Relaxed structures from a DFT study of atomic H adsorbed on Si-terminated Mo3Si(110) precovered with 8.9 Cl per nm²

They can include metastable forms and reference structures, such as a clean host or a free molecule. Learned potentials proposed many of the starting structures, and made any amorphous part.

A slab (Cl12HMo48Si24), relaxed in rev-vdW-DF2 with the first 32 atoms held:
85
Lattice="11.9807 0 0 -3.9936 11.2955 0 0 0 22.5" pbc="T T F"
Si 5.99 0 6
Si 9.984 1.412 6
Si 1.997 2.824 6
Si 5.99 4.236 6
Si -1.997 5.648 6
Si 1.997 7.06 6
Si 5.99 8.472 6
Si -1.997 9.884 6
Mo 0.499 0.706 6.865
Mo 3.494 0.706 6.865
Mo -0.499 3.53 6.865
Mo 8.486 3.53 6.865
Mo 4.493 6.354 6.865
Mo 7.488 6.354 6.865
Mo 0.499 9.178 6.865
Mo 3.494 9.178 6.865
Mo 7.987 0.706 7.729
Mo 5.99 2.118 7.729
Mo 3.994 3.53 7.729
Mo 1.997 4.942 7.729
Mo 0 6.354 7.729
Mo -1.997 7.766 7.729
Mo 7.987 9.178 7.729
Mo 5.99 10.589 7.729
Mo 1.498 2.118 8.594
Mo 10.483 2.118 8.594
Mo 6.489 4.942 8.594
Mo 9.485 4.942 8.594
Mo 2.496 7.766 8.594
Mo 5.491 7.766 8.594
Mo -1.498 10.589 8.594
Mo 1.498 10.589 8.594
Si 3.966 1.434 9.407
Si 7.973 2.812 9.44
Si 3.978 5.622 9.418
Si 7.967 7.08 9.406
Si 4.02 9.876 9.443
Si 7.978 11.269 9.418
Si 0.019 4.226 9.457
Si -0.007 8.465 9.452
Mo 6.533 0.744 10.311
Mo 9.446 0.656 10.332
Mo 5.423 3.443 10.338
Mo 1.455 6.304 10.343
Mo -1.451 6.392 10.323
Mo -2.552 9.087 10.342
Mo 2.533 3.614 10.447
Mo 6.539 9.257 10.439
Mo 1.975 0.681 11.09
Mo -0.041 2.089 11.131
Mo 9.978 3.524 11.134
Mo 8.005 4.937 11.073
Mo 5.971 6.329 11.083
Mo 3.967 7.746 11.118
Mo 2 9.19 11.128
Mo 0.031 10.598 11.086
Mo 4.387 1.861 12.008
Mo 7.547 2.155 12.036
Mo 8.367 7.51 12.007
Mo 4.376 10.531 12.05
Mo 0.374 4.883 12.081
Mo -0.434 7.807 12.073
Mo 3.689 5.202 12.157
Mo 7.678 10.843 12.156
Si 6.057 4.253 12.636
Si -1.923 9.909 12.638
Si 9.925 1.459 12.844
Si 1.928 2.725 12.752
Si 9.887 5.59 12.846
Si 2.037 7.169 12.825
Si 5.917 8.388 12.751
Si 6.011 0.006 12.86
H -0.22 6.291 13.192
Cl 3.343 1.862 14.307
Cl 0.821 3.825 14.346
Cl 7.313 7.512 14.308
Cl 4.814 9.513 14.338
Cl 6.839 3.352 14.407
Cl -1.143 9.008 14.414
Cl 3.934 5.099 14.495
Cl 7.935 10.747 14.493
Cl 9.876 1.849 14.902
Cl 9.774 5.366 14.931
Cl 1.904 7.512 14.884
Cl 1.824 11.033 14.937

A slab (Cl12HMo48Si24), relaxed in rev-vdW-DF2 with the first 32 atoms held:
85
Lattice="11.9807 0 0 -3.9936 11.2955 0 0 0 22.5" pbc="T T F"
Si 5.99 0 6
Si 9.984 1.412 6
Si 1.997 2.824 6
Si 5.99 4.236 6
Si -1.997 5.648 6
Si 1.997 7.06 6
Si 5.99 8.472 6
Si -1.997 9.884 6
Mo 0.499 0.706 6.865
Mo 3.494 0.706 6.865
Mo -0.499 3.53 6.865
Mo 8.486 3.53 6.865
Mo 4.493 6.354 6.865
Mo 7.488 6.354 6.865
Mo 0.499 9.178 6.865
Mo 3.494 9.178 6.865
Mo 7.987 0.706 7.729
Mo 5.99 2.118 7.729
Mo 3.994 3.53 7.729
Mo 1.997 4.942 7.729
Mo 0 6.354 7.729
Mo -1.997 7.766 7.729
Mo 7.987 9.178 7.729
Mo 5.99 10.589 7.729
Mo 1.498 2.118 8.594
Mo 10.483 2.118 8.594
Mo 6.489 4.942 8.594
Mo 9.485 4.942 8.594
Mo 2.496 7.766 8.594
Mo 5.491 7.766 8.594
Mo -1.498 10.589 8.594
Mo 1.498 10.589 8.594
Si 4.023 1.398 9.406
Si 7.964 2.801 9.415
Si -0.02 4.253 9.447
Si 3.997 5.632 9.445
Si 8.016 7.047 9.405
Si -0.024 8.456 9.42
Si 7.988 11.284 9.445
Si 3.968 9.896 9.458
Mo 9.452 0.657 10.319
Mo 5.432 3.442 10.339
Mo 2.513 3.588 10.308
Mo 1.46 6.301 10.321
Mo -2.556 9.093 10.342
Mo 6.51 9.239 10.313
Mo -1.442 6.418 10.442
Mo 6.549 0.774 10.451
Mo 1.99 0.747 11.084
Mo -0.002 2.117 11.133
Mo 9.966 3.477 11.126
Mo 7.973 4.906 11.087
Mo 6.006 6.38 11.085
Mo 4.013 7.742 11.134
Mo -0.031 10.575 11.096
Mo 1.961 9.141 11.152
Mo 4.276 1.945 12.011
Mo 0.468 4.812 12.046
Mo 3.509 5.004 12.034
Mo 8.287 7.574 12.01
Mo 7.505 10.67 12.042
Mo 4.512 10.506 12.075
Mo 7.672 2.385 12.159
Mo -0.336 8.027 12.151
H 3.37 8.961 12.424
Si 5.984 4.306 12.642
Si -2.005 9.963 12.639
Si 9.914 5.541 12.754
Si 2.02 6.962 12.835
Si 1.894 11.245 12.77
Si 10.043 1.369 12.856
Si 1.987 2.856 12.861
Si 6.046 8.513 12.868
Cl 4.609 1.014 14.325
Cl -0.651 4.867 14.336
Cl 8.625 6.585 14.309
Cl 4.878 4.777 14.405
Cl -3.107 10.416 14.408
Cl 3.321 10.624 14.36
Cl 7.498 2.641 14.493
Cl -0.516 8.226 14.486
Cl 10.435 1.477 14.912
Cl 1.79 2.601 14.939
Cl 2.462 7.176 14.87
Cl 5.786 8.251 14.935

A slab (Cl12HMo48Si24), relaxed in rev-vdW-DF2 with the first 32 atoms held:
85
Lattice="11.9807 0 0 -3.9936 11.2955 0 0 0 22.5" pbc="T T F"
Si 5.99 0 6
Si 9.984 1.412 6
Si 1.997 2.824 6
Si 5.99 4.236 6
Si -1.997 5.648 6
Si 1.997 7.06 6
Si 5.99 8.472 6
Si -1.997 9.884 6
Mo 0.499 0.706 6.865
Mo 3.494 0.706 6.865
Mo -0.499 3.53 6.865
Mo 8.486 3.53 6.865
Mo 4.493 6.354 6.865
Mo 7.488 6.354 6.865
Mo 0.499 9.178 6.865
Mo 3.494 9.178 6.865
Mo 7.987 0.706 7.729
Mo 5.99 2.118 7.729
Mo 3.994 3.53 7.729
Mo 1.997 4.942 7.729
Mo 0 6.354 7.729
Mo -1.997 7.766 7.729
Mo 7.987 9.178 7.729
Mo 5.99 10.589 7.729
Mo 1.498 2.118 8.594
Mo 10.483 2.118 8.594
Mo 6.489 4.942 8.594
Mo 9.485 4.942 8.594
Mo 2.496 7.766 8.594
Mo 5.491 7.766 8.594
Mo -1.498 10.589 8.594
Mo 1.498 10.589 8.594
Si 11.966 0.005 9.445
Si 4.004 1.411 9.449
Si 7.994 2.794 9.408
Si 0.015 4.258 9.415
Si 7.994 7.063 9.445
Si 0.024 8.461 9.42
Si 3.994 9.906 9.412
Si 3.968 5.657 9.45
Mo 5.449 3.489 10.309
Mo 2.533 3.577 10.331
Mo -1.445 6.429 10.317
Mo -2.541 9.138 10.312
Mo 6.536 9.224 10.321
Mo 9.462 0.642 10.388
Mo 6.532 0.779 10.388
Mo 1.443 6.265 10.444
Mo 1.992 0.701 11.139
Mo 0.034 2.149 11.126
Mo 10.005 3.557 11.089
Mo 7.955 4.933 11.083
Mo 5.987 6.345 11.137
Mo 4.03 7.778 11.122
Mo 2.016 9.183 11.098
Mo -0.036 10.595 11.119
Mo 4.42 2.084 12.042
Mo 7.623 2.394 12.014
Mo 8.405 7.711 12.037
Mo -0.443 7.96 11.988
Mo 4.414 10.341 12.021
Mo 7.595 10.665 12.048
Mo 3.614 4.979 12.056
Mo 0.294 4.683 12.167
H 0.982 9.871 12.603
Si 6.083 0.033 12.749
Si 10.054 1.472 12.747
Si 9.911 5.654 12.655
Si 2.038 2.768 12.849
Si 2.065 7.123 12.752
Si 6.049 8.453 12.85
Si 5.973 4.223 12.864
Si -2.062 9.847 12.861
Cl 4.925 0.966 14.343
Cl 8.609 2.317 14.322
Cl 3.179 5.998 14.334
Cl 0.649 7.95 14.305
Cl 11.122 0.348 14.373
Cl 9.044 6.494 14.425
Cl 3.542 10.439 14.351
Cl 0.028 4.76 14.504
Cl 2.03 2.354 14.903
Cl 6.156 4.509 14.939
Cl 5.922 8.171 14.927
Cl -1.822 10.093 14.934

A slab (Cl12HMo48Si24), relaxed in rev-vdW-DF2 with the first 32 atoms held:
85
Lattice="11.9807 0 0 -3.9936 11.2955 0 0 0 22.5" pbc="T T F"
Si 5.99 0 6
Si 9.984 1.412 6
Si 1.997 2.824 6
Si 5.99 4.236 6
Si -1.997 5.648 6
Si 1.997 7.06 6
Si 5.99 8.472 6
Si -1.997 9.884 6
Mo 0.499 0.706 6.865
Mo 3.494 0.706 6.865
Mo -0.499 3.53 6.865
Mo 8.486 3.53 6.865
Mo 4.493 6.354 6.865
Mo 7.488 6.354 6.865
Mo 0.499 9.178 6.865
Mo 3.494 9.178 6.865
Mo 7.987 0.706 7.729
Mo 5.99 2.118 7.729
Mo 3.994 3.53 7.729
Mo 1.997 4.942 7.729
Mo 0 6.354 7.729
Mo -1.997 7.766 7.729
Mo 7.987 9.178 7.729
Mo 5.99 10.589 7.729
Mo 1.498 2.118 8.594
Mo 10.483 2.118 8.594
Mo 6.489 4.942 8.594
Mo 9.485 4.942 8.594
Mo 2.496 7.766 8.594
Mo 5.491 7.766 8.594
Mo -1.498 10.589 8.594
Mo 1.498 10.589 8.594
Si 11.953 0.02 9.408
Si 8.007 2.808 9.446
Si 0.024 4.258 9.418
Si 3.966 5.661 9.404
Si 7.989 7.073 9.443
Si 4.016 9.906 9.418
Si 3.988 1.419 9.451
Si 0.024 8.453 9.451
Mo 6.525 0.765 10.328
Mo 5.471 3.477 10.304
Mo 2.559 3.619 10.347
Mo -1.465 6.407 10.324
Mo -2.517 9.124 10.306
Mo 6.547 9.264 10.334
Mo 9.427 0.642 10.442
Mo 1.441 6.29 10.441
Mo 1.981 0.69 11.111
Mo 0.003 2.159 11.093
Mo 9.993 3.584 11.128
Mo 7.983 4.941 11.132
Mo 5.993 6.318 11.082
Mo 4.016 7.787 11.088
Mo 2.03 9.218 11.129
Mo 0.017 10.571 11.143
Mo 3.704 5.135 12.01
Mo 8.457 7.684 12.031
Mo -0.487 7.876 12.047
Mo 7.677 10.77 11.999
Mo 4.497 2.076 12.057
Mo 7.504 2.249 12.052
Mo 0.304 4.703 12.156
Mo 4.329 10.324 12.161
H 3.363 0.515 12.427
Si 5.997 8.396 12.64
Si 1.973 2.804 12.651
Si 5.994 0.048 12.843
Si 10.042 1.513 12.755
Si 2.062 7.158 12.757
Si -2.03 9.807 12.848
Si 5.997 4.217 12.862
Si 9.914 5.696 12.852
Cl 11.327 0.473 14.301
Cl 8.624 2.194 14.338
Cl 3.346 6.121 14.309
Cl 0.647 7.85 14.334
Cl 3.071 2.385 14.432
Cl 7.097 7.945 14.412
Cl 0.482 4.496 14.495
Cl 4.488 10.12 14.503
Cl 6.175 4.488 14.939
Cl 9.515 5.597 14.906
Cl -1.795 10.171 14.903
Cl 1.527 11.274 14.881

A slab (Cl12HMo48Si24), relaxed in rev-vdW-DF2 with the first 32 atoms held:
85
Lattice="11.9807 0 0 -3.9936 11.2955 0 0 0 22.5" pbc="T T F"
Si 5.99 0 6
Si 9.984 1.412 6
Si 1.997 2.824 6
Si 5.99 4.236 6
Si -1.997 5.648 6
Si 1.997 7.06 6
Si 5.99 8.472 6
Si -1.997 9.884 6
Mo 0.499 0.706 6.865
Mo 3.494 0.706 6.865
Mo -0.499 3.53 6.865
Mo 8.486 3.53 6.865
Mo 4.493 6.354 6.865
Mo 7.488 6.354 6.865
Mo 0.499 9.178 6.865
Mo 3.494 9.178 6.865
Mo 7.987 0.706 7.729
Mo 5.99 2.118 7.729
Mo 3.994 3.53 7.729
Mo 1.997 4.942 7.729
Mo 0 6.354 7.729
Mo -1.997 7.766 7.729
Mo 7.987 9.178 7.729
Mo 5.99 10.589 7.729
Mo 1.498 2.118 8.594
Mo 10.483 2.118 8.594
Mo 6.489 4.942 8.594
Mo 9.485 4.942 8.594
Mo 2.496 7.766 8.594
Mo 5.491 7.766 8.594
Mo -1.498 10.589 8.594
Mo 1.498 10.589 8.594
Si 4 1.443 9.434
Si 7.982 2.826 9.402
Si 0.007 4.234 9.402
Si 3.988 5.618 9.434
Si 7.996 7.063 9.45
Si -0.01 8.447 9.408
Si 4.005 9.907 9.406
Si 7.974 11.292 9.45
Mo 6.527 0.816 10.327
Mo 1.46 6.244 10.327
Mo -2.54 9.146 10.322
Mo 6.538 9.212 10.331
Mo 9.454 0.62 10.372
Mo 5.433 3.468 10.422
Mo 2.555 3.593 10.42
Mo -1.471 6.44 10.371
Mo 1.997 9.178 11.016
Mo 2.002 0.708 11.144
Mo 0.002 2.118 11.112
Mo 9.986 3.531 11.069
Mo 7.988 4.941 11.111
Mo 5.986 6.348 11.139
Mo 3.999 7.756 11.109
Mo -0.002 10.602 11.108
Mo 7.633 2.327 12.007
Mo 0.352 4.734 12.005
Mo -0.395 7.991 11.997
Mo 4.385 10.358 11.997
Mo 8.389 7.72 12.085
Mo 7.596 10.642 12.089
Mo 4.377 1.884 12.199
Mo 3.611 5.177 12.198
Si 2 7.128 12.625
Si 1.997 11.228 12.626
Si 10.047 1.442 12.739
Si 9.914 5.626 12.748
Si 1.894 2.731 12.826
Si 6.094 4.331 12.827
Si 5.92 8.418 12.828
Si -1.905 9.928 12.848
H 8.278 9.277 13.193
Cl 8.63 2.271 14.32
Cl -0.646 4.794 14.318
Cl 0.828 7.765 14.336
Cl 3.169 10.59 14.338
Cl 11.046 0.231 14.398
Cl 8.896 6.809 14.41
Cl 4.647 1.787 14.527
Cl 3.338 5.276 14.527
Cl 1.542 2.493 14.864
Cl 6.435 4.564 14.867
Cl 5.713 8.176 14.899
Cl -1.67 10.205 14.912

A slab (Cl12Mo48Si24), relaxed in rev-vdW-DF2 with the first 32 atoms held:
84
Lattice="11.9807 0 0 -3.9936 11.2955 0 0 0 22.5" pbc="T T F"
Si 5.99 0 6
Si 9.984 1.412 6
Si 1.997 2.824 6
Si 5.99 4.236 6
Si -1.997 5.648 6
Si 1.997 7.06 6
Si 5.99 8.472 6
Si -1.997 9.884 6
Mo 0.499 0.706 6.865
Mo 3.494 0.706 6.865
Mo -0.499 3.53 6.865
Mo 8.486 3.53 6.865
Mo 4.493 6.354 6.865
Mo 7.488 6.354 6.865
Mo 0.499 9.178 6.865
Mo 3.494 9.178 6.865
Mo 7.987 0.706 7.729
Mo 5.99 2.118 7.729
Mo 3.994 3.53 7.729
Mo 1.997 4.942 7.729
Mo 0 6.354 7.729
Mo -1.997 7.766 7.729
Mo 7.987 9.178 7.729
Mo 5.99 10.589 7.729
Mo 1.498 2.118 8.594
Mo 10.483 2.118 8.594
Mo 6.489 4.942 8.594
Mo 9.485 4.942 8.594
Mo 2.496 7.766 8.594
Mo 5.491 7.766 8.594
Mo -1.498 10.589 8.594
Mo 1.498 10.589 8.594
Si 3.971 1.433 9.406
Si 7.977 2.82 9.447
Si 0.023 4.224 9.448
Si 3.982 5.622 9.417
Si 7.964 7.081 9.405
Si -0.01 8.468 9.447
Si 4.016 9.872 9.449
Si 7.976 11.27 9.417
Mo 6.536 0.747 10.312
Mo 9.446 0.654 10.333
Mo 5.427 3.445 10.343
Mo 1.458 6.301 10.334
Mo -1.452 6.395 10.312
Mo -2.561 9.092 10.344
Mo 2.542 3.607 10.443
Mo 6.535 9.255 10.443
Mo 1.977 0.682 11.087
Mo -0.04 2.088 11.128
Mo 9.986 3.534 11.132
Mo 8.022 4.953 11.082
Mo 5.971 6.331 11.087
Mo 3.953 7.735 11.127
Mo 1.999 9.181 11.132
Mo 0.035 10.6 11.083
Mo 4.384 1.859 12.009
Mo 7.552 2.159 12.037
Mo 8.375 7.507 12.01
Mo -0.436 7.807 12.036
Mo 0.381 4.88 12.052
Mo 4.376 10.531 12.052
Mo 3.685 5.199 12.155
Mo 7.677 10.848 12.155
Si 6.066 4.262 12.637
Si -1.921 9.909 12.636
Si 9.929 1.465 12.844
Si 1.923 2.733 12.754
Si 1.943 7.114 12.841
Si 5.918 8.38 12.753
Si 6.011 0.004 12.859
Si -1.977 5.651 12.858
Cl 3.325 1.865 14.307
Cl 0.817 3.864 14.337
Cl 7.326 7.514 14.309
Cl 4.81 9.5 14.336
Cl 6.846 3.352 14.403
Cl -1.147 8.995 14.403
Cl 3.938 5.099 14.49
Cl 7.932 10.75 14.491
Cl 9.885 1.861 14.9
Cl 9.809 5.393 14.935
Cl 1.893 7.503 14.898
Cl 1.822 11.039 14.937
